Computed values

According to rev-vdW-DF2, ReMoSe4 (Cmm2) has a theoretical electronic band gap of 0.0 eV.